Computed values

| crystal | case | method | remark | standard deviation over sites of the formation energy (charge -1) [eV] |
|---|---|---|---|---|
| H interstitial in low-density amorphous InGaZnO4 (5.24 g/cm³) | EF − E_CBM = 0, Δμ = 0 with respect to ½H2 | DD-PBE0 | a learned potential made the glass; not checked against measurements; some of its traps are shallow in r2SCAN, and may ionise in a larger cell | 0.45 |